Calculated properties

We ran r2SCAN+rVV10 on rhombohedral CdGa4Bi4S (R3m) (remark: without scattering by electrons; metallic, and in good metals electrons carry most of the heat; the lattice part leaves out scattering by electrons, so may be too high) and found that its lattice contribution to the thermal conductivity along a at 300 K (Boltzmann transport, r2SCAN functional) is 8.11 W/(m·K), its b-axis lattice thermal conductivity at 300 K from the Boltzmann transport equation with r2SCAN is 8.11 W/(m·K), its κ_ph ∥ c (300 K, BTE, r2SCAN) is 5.68 W/(m·K), its isotopically pure average lattice thermal conductivity at 300 K (r2SCAN, BTE) is 7.34 W/(m·K) and its largest principal value of the r2SCAN BTE lattice thermal conductivity tensor at 300 K is 8.11 W/(m·K).
When orthorhombic CuTaS3 (Pnma) is calculated with r2SCAN+rVV10, the lattice contribution to the thermal conductivity along a at 300 K (Boltzmann transport, r2SCAN functional) is 4.36 W/(m·K), the b-axis lattice thermal conductivity at 300 K from the Boltzmann transport equation with r2SCAN is 16.90 W/(m·K), the κ_ph ∥ c (300 K, BTE, r2SCAN) is 4.57 W/(m·K), the mean free path above which phonons carry half of the heat at 300 K (Boltzmann transport, r²SCAN) is 115.5 nm, the isotopically pure average lattice thermal conductivity at 300 K (r2SCAN, BTE) is 8.64 W/(m·K) and the relative weight of four-phonon processes in the scattering of heat-conducting phonons at 300 K (r2SCAN Boltzmann transport) is 5.0 %.
When orthorhombic Be2PN3 (Cmc21) is calculated with r2SCAN, the lattice contribution to the thermal conductivity along a at 300 K (Boltzmann transport, r2SCAN functional) is 96.47 W/(m·K), the b-axis lattice thermal conductivity at 300 K from the Boltzmann transport equation with r2SCAN is 109.97 W/(m·K), the κ_ph ∥ c (300 K, BTE, r2SCAN) is 137.24 W/(m·K), the mean free path above which phonons carry half of the heat at 300 K (Boltzmann transport, r²SCAN) is 134.8 nm, the isotopically pure average lattice thermal conductivity at 300 K (r2SCAN, BTE) is 114.77 W/(m·K) and the relative weight of four-phonon processes in the scattering of heat-conducting phonons at 300 K (r2SCAN Boltzmann transport) is 2.8 %.
We ran r2SCAN on In3AlN4 (Cm) and found that its lattice contribution to the thermal conductivity along a at 300 K (Boltzmann transport, r2SCAN functional) is 53.11 W/(m·K), its b-axis lattice thermal conductivity at 300 K from the Boltzmann transport equation with r2SCAN is 67.61 W/(m·K), its κ_ph ∥ c (300 K, BTE, r2SCAN) is 56.18 W/(m·K), its mean free path above which phonons carry half of the heat at 300 K (Boltzmann transport, r²SCAN) is 272.8 nm, its isotopically pure average lattice thermal conductivity at 300 K (r2SCAN, BTE) is 59.04 W/(m·K) and its relative weight of four-phonon processes in the scattering of heat-conducting phonons at 300 K (r2SCAN Boltzmann transport) is 5.7 %.